DFT results

w-SiC with a 180° domain wall on (11-20), armchair inversion domain boundary | DFT-PBEsol (remark: not checked against measurements) | wall energy 544.7 mJ/m² | barrier for the whole wall to move one step 543.9 mJ/m² | change in polarization across the wall 381.6 μC/cm²
gaseous Cu(OiPr) | ωB97M-V//PBE0-D3(BJ) | ground-state spin multiplicity 1
amorphous oxide with a metal composition of In:Ga:Zn = 1:1:4, O atom (neighbours Ga at 1.88 Å (which has 3 O), Zn at 1.95 Å (4 O), Zn at 2.01 Å (4 O), In at 2.39 Å (5 O); 2.67 Å from the defect) at an O vacancy holding one H (charge -1; as H on metal; the missing O was bonded to 1 In, 1 Ga and 1 Zn; nearest metals Ga at 2.0 Å, In at 2.1 Å, Zn at 2.4 Å, In at 3.2 Å and Zn at 3.5 Å) | r2SCAN ΔSCF (remark: not checked against measurements; a learned potential made the glass; it may ionize in a larger cell; metals trap two of the electrons, and in HSE06 such forms are almost never as stable as charge +1; without the cell's charged background, about 0.2 eV higher per unit of positive charge) | core-level O 1s binding-energy shift (relative to its element's mean in the defect-free film) -0.18 eV
splitting of a free RuOCl4 molecule into neutral RuCl4 and O fragments | B2GP-PLYP-D3(BJ)//ωB97X-D3(BJ) (remark: not checked against measurements; a ground state's spin is unsure) | bond dissociation energy at 0 K 3.85 eV
YAl3N4 in Cm, C on Al's site, an ordered alloy, on the 2a site with 4 N neighbours at a mean 1.96 Å | DFT-HSE06 | distance from the C atom to its nearest neighbour, N (charge +1) 1.35 Å | displacement of the C atom from the lattice site (charge +1) 0.87 Å | distance from the C atom to its nearest neighbour, N (charge -1) 1.36 Å | displacement of the C atom from the lattice site (charge -1) 1.20 Å
the aqueous equilibrium [MoO2(OH)2(H2O)] ⇌ [MoO3(OH)]⁻ + H2O + H⁺ | r2SCAN-D4/SMD//B3LYP-D4 with no outer waters and a literature proton hydration energy (remark: the same calculation in ωB97M-V/SMD missed its lab check; the method's mean absolute error on like measurements is 4.0 log units) | pKa at 25 °C -0.9
low-density amorphous SiO2, one HCl molecule, guest stationary in the most stable position of one cell, its centre 3.21 Å from the nearest atom of the empty glass, nearest guest–host pair H–O at 1.95 Å | r2SCAN+rVV10 (remark: the glass is a bond-switching model) | harmonic wavenumber of the guest with the glass held still (highest mode) 2750 cm-1 | harmonic wavenumber of the guest with the glass held still (2nd highest mode) 470 cm-1 | harmonic wavenumber of the guest with the glass held still (3rd highest mode) 320 cm-1 | harmonic wavenumber of the guest with the glass held still (4th highest mode) 100 cm-1 | harmonic wavenumber of the guest with the glass held still (5th highest mode) 60 cm-1 | harmonic wavenumber of the guest with the glass held still (6th highest mode) 40 cm-1
amorphous oxide with a metal composition of In:Ga:Zn = 1:3:2, Zn atom (neighbours O at 1.94, 1.98 and 2.11 Å; H at 1.63 Å; nearest metal Ga at 3.00 Å; 1.63 Å from the defect) at an O vacancy holding one H (charge -1; as H on metal; the missing O was bonded to 1 In, 1 Ga and 2 Zn; nearest metals Ga at 1.5 Å, Zn at 1.9 Å, Zn at 2.6 Å, In at 2.7 Å and Ga at 3.6 Å) | LAK on r2SCAN geometries (remark: such values missed their lab check; a learned potential made the glass; it may ionize in a larger cell; metals trap two of the electrons, and in HSE06 such forms are almost never as stable as charge +1) | quadrupole coupling C_Q of ⁶⁷Zn -22.0 MHz | field-gradient asymmetry η 0.29
clean GaN (10-10) facet, reaction NH3(g) → NH2* + H* (dissociative adsorption; NH2 goes to the Ga atom and H to the N atom) at two top atoms that surface each other across a trough (bare Ga and bare N), 1.32 nm² simulation cell | ωB97M-V//r2SCAN+rVV10 (remark: r2SCAN+rVV10 missed its lab check on barriers) | activation barrier (from the adsorbed state) 0.29 eV | transition-state energy (relative to the separated reactants) -1.33 eV | reverse barrier 0.38 eV
decomposition of adsorbed CHC(O)O to adsorbed CO2 and adsorbed CH on the Ir(111) surface | optB88-vdW//rev-vdW-DF2 (remark: the same calculation in rev-vdW-DF2 missed its lab check) | activation barrier from the adsorbed reactant 0.65 eV
amorphous MoO3, OH coverage 4.1 nm⁻² (native MoOx model), Mo(CO)6 adsorbed, 1.46 nm² periodic slab model | transition-state theory on rev-vdW-DF2//r2SCAN+rVV10 (remark: not checked against measurements; one patch of a glass that a learned potential made) | Arrhenius activation energy of molecular desorption (250 °C) 0.49 eV | log10 of the rate constant of molecular desorption in s⁻¹ (150 °C) 11.0 | log10 of the rate constant of molecular desorption in s⁻¹ (250 °C) 12.2 | log10 of the rate constant of molecular desorption in s⁻¹ (350 °C) 12.9
isolated Si adatom on clean, distorted cubic TaN(100) | rev-vdW-DF2 (remark: a soft, vacancy-free slab, unlike the real crystal) | distance to the nearest N atom (at the easiest hop's saddle) 2.12 Å | height above the clean surface's outermost atom (at the easiest hop's saddle) 1.45 Å | Bader charge (at the easiest hop's saddle) 0.30 e | magnitude of its Hirshfeld spin moment (at the easiest hop's saddle) 0.00 μB
chlorine interstitial defect in amorphous In-Ga-Zn oxide of metal composition In:Ga:Zn = 2:1:1, for E_F at the CB minimum and ½Cl2 as the reservoir, at the position where Cl settles at charge -1 as chloride, with bond distances of 2.56 Å to Ga and of 2.62 and 2.66 Å to In | HSE06 (relaxed in HSE06) (remark: a learned potential made the glass; not checked against measurements; one site in one model; includes a lasting rearrangement of the glass) | formation energy (charge -1) 0.10 eV
cleavage of chlorine from surface-bound Al(CH3)2Cl, with Al(CH3)2 and Cl both staying adsorbed, on RuAl(100) terminated by aluminum | r2SCAN+rVV10//rev-vdW-DF2 (remark: the same calculation in rev-vdW-DF2 missed its lab check; the top lies below the separated reactants or products) | activation barrier from the adsorbed reactant 0.67 eV | energy of the transition state relative to the gas-phase reactant -1.28 eV
amorphous ternary oxide containing gallium and zinc in a mole ratio of 5 to 1, O atom (bonded to 4 Ga; 3.96 Å from the defect) at an O vacancy holding one H (charge +1; as H on metal; the missing O was bonded to 2 Ga and 1 Zn; nearest metals Ga at 1.9 Å, Ga at 2.0 Å, Ga at 3.2 Å, Ga at 3.3 Å and Zn at 3.5 Å) | DFT-r2SCAN (remark: such values missed their lab check; a learned potential made the glass) | quadrupole coupling C_Q of ¹⁷O -2.76 MHz | field-gradient asymmetry η 0.85
reaction SnF2(NH2)⁺(g) → SnF2(g) + NH2⁺(g) | ωB97M-V//ωB97X-D3(BJ) (remark: not checked against measurements; a structure keeps a stray imaginary mode) | dissociation energy at 0 K 3.35 eV
rutile (110) TiO2/SnO2 SL, 2 + 2 cation planes per period, relaxed to zero stress, P-1, axes of the ideal rutile cell chosen so that a ≤ b | r2SCAN+rVV10 (remark: this method missed its lab check; undoped rutile TiO2 comes out much too soft) | soft-mode frequency along a 234 cm-1 | soft-mode frequency along b 234 cm-1 | soft-mode frequency along c 64 cm-1 | soft-mode share of the ionic permittivity along a 0.30 | soft-mode share of the ionic permittivity along b 0.40 | soft-mode share of the ionic permittivity along c 0.25
gas-phase dissociative ionization e⁻ + ZnEt(OSiMe3) → ZnEt⁺ + OSiMe3 + 2 e⁻ | r2SCAN-D4//ωB97X-D3(BJ) (remark: not checked against measurements) | thermochemical threshold energy at 0 K 11.46 eV
polar Pca2₁ ZrO2 with cation-site Ga and anion-site F fractions of 12.5% and 6.25% respectively, σ = 0, Zr28Ga4O60F4 SQS (one configuration), lowest path found for P reversal of 32 f.u., no constraint on the path | DFT-PBEsol (remark: not checked against measurements; its saddle is one of uniform reversal) | switching barrier 37.1 meV per formula unit
amorphous oxide with a metal composition of In:Ga:Zn = 3:2:1, Zn atom (bonded to 4 O at 1.92 to 2.16 Å), defect-free, melt-quenched sample 1 | DFT-r2SCAN (remark: such values missed their lab check; a learned potential made the glass) | quadrupole coupling C_Q of ⁶⁷Zn 33.0 MHz | field-gradient asymmetry η 0.57
gas-phase reaction ScBr → Sc + Br | r2SCAN-D4//PBE0-D3(BJ) (remark: not checked against measurements; a ground state's spin is unsure) | bond dissociation enthalpy at 298 K 415.2 kJ/mol
amorphous oxide with a metal composition of In:Ga:Zn = 10:1:1, O atom (bonded to 3 In and 1 Ga; 3.21 Å from the defect) at interstitial H (charge +1; as a hydroxyl; nearest metals In at 2.6 Å, In at 2.7 Å, In at 2.7 Å, Ga at 2.9 Å and In at 3.0 Å) | DFT-r2SCAN (remark: not checked against measurements; a learned potential made the glass; without the cell's charged background, about 0.2 eV higher per unit of positive charge; with the core hole its sign may differ) | initial-state O 1s binding-energy shift (relative to its element's mean in the defect-free film) 0.76 eV | initial-state O 1s binding-energy shift (relative to the same atom without the defect) 0.26 eV
the gas-phase reaction TiCl4(thf) → TiCl4 + THF, thf: tetrahydrofuran | a collision-limit estimate on PBE0-D3(BJ) (remark: not checked against measurements) | log10 of an upper bound on the high-pressure rate constant in s⁻¹ (200 °C) 12.6
single gas-phase pair of neutral F and Si atoms, lowest-lying state found, central collision (b = 0), energy in the centre-of-mass frame | scalar-relativistic r2SCAN (remark: not checked against measurements) | distance of closest approach (at 1000 eV) 0.3295 Å | distance of closest approach (at 3000 eV) 0.1987 Å
hydrolytic Si–Si scission of Si(SiH3)(SnH3)(OH)-SiH3, a cluster model for SiGeSn, in water, extra explicit H2O: 3, medium: pure water, mechanism: direct with no adduct | LC-ωPBE-D3(BJ)/SMD//B3LYP-D4 (remark: this method missed its lab check; the change with temperature is unreliable) | log10 of the Eyring rate per bond in s⁻¹ (80 °C, in pure water) -7.7 | log10 of the Eyring rate per bond in s⁻¹ (160 °C, in pure water) -5.5
(NH2 + H)/AlN(10-10) at full coverage (one NH2 atop each surface Al, one H atop each surface N), band of the wag of NH2 bonded to Al and Mo (mixed with the twist of NH2 bonded to Al and Mo; one mode per cell) at the reacting site after the step N-H* + MoO2Cl2 → N-MoO2Cl* + HCl, slab model with a cell area of 0.9 nm² | DFT-PBEsol (remark: not checked against measurements; the product may have lower forms) | infrared intensity (per cell, field normal to the surface) 5.3 km/mol
amorphous oxide with a metal composition of In:Ga:Zn = 5:1:6, O vacancy (charge +1; the missing O was bonded to 2 In and 2 Zn; nearest metals Zn at 2.0 Å, In at 2.0 Å, In at 2.1 Å, Zn at 2.2 Å and Zn at 3.1 Å) | DFT-r2SCAN (remark: not checked against measurements; a learned potential made the glass; it may ionize in a larger cell; this form is never the stable one in HSE06) | standard deviation of the whole ESR pattern from In, Ga and H hyperfine splittings 139.2 mT | standard deviation of the whole ESR pattern from In, Ga and H hyperfine splittings (without the nucleus that adds most) 34.5 mT | participation ratio of the spin (as a share of a cell of about 160 atoms) 0.085
slab of Si(110) whose top-layer atoms are each capped with one H, etch step (*Si)(*SiH)2SiH + HF(g) + H2O(g) → (*Si)(*SiH)SiHF + *SiH2 + H2O(g) (HF breaking the Si-Si chain bond, with H2O as the proton's relay), lateral cell size: 1.25 nm² | HSE06-D3(BJ)//r2SCAN+rVV10 with a ωB97M-V cluster correction (remark: r2SCAN+rVV10 missed its lab check on barriers; a lower path may exist) | activation barrier (from the adsorbed state) 2.31 eV | transition-state energy (relative to the separated reactants) 1.67 eV | reverse barrier (from the adsorbed products) 2.16 eV
gaseous trimethyl(pyrrolidino)silane (SiMe3(NC4H8)), N atom (bonded to 2 C and Si), molecule in isolation | r2SCAN+rVV10 | shortest bond length N-C 1.46 Å | longest bond length N-C 1.47 Å | bond length N-Si 1.72 Å
MgO, complex of an interstitial H atom and an interstitial H atom, charge -1, spin 1/2, about D2h symmetry, nucleus: Mg with 2 H at 1.76 Å and 4 O at 2.03 to 2.14 Å, 1.76 Å from the atom with the most spin, mean of 2 alike | DD-PBE0 on HSE06 geometries (remark: this charge is never the stable one) | net spin on the atom (in its Voronoi cell) 0.006 electrons
bare monoclinic HfO2(-111), reaction Hf* + HCOOH(g) → Hf(HCOO)* + H* (on O) at a top Hf atom (originally bonded to 6 O), 1.31 nm² cell | RPBE//r2SCAN+rVV10 (remark: not checked against measurements) | reaction energy of the ligand's uptake -1.60 eV
amorphous InGaZnO4 capped with amorphous SiO2, Si atom (bonded to 3 O at 1.62 to 1.63 Å and 1 Si at 2.50 Å; 1.3 Å from the defect's centre; 4.0 Å into the amorphous SiO2 from the interface) at an O vacancy (charge 0; 3.0 Å into the amorphous SiO2 from the interface) in a stack | PBEsol ΔSCF on HSE06 geometries (remark: atoms' shifts narrowly missed their lab check; one small model of the interface; the frozen core made Si's shifts 12% too large in test molecules) | core-level Si 2p binding-energy shift (relative to the same atom without the defect) -0.71 eV | initial-state part of the Si 2p shift (relative to the same atom without the defect) -0.18 eV | final-state (screening) part of the Si 2p shift (relative to the same atom without the defect) -0.53 eV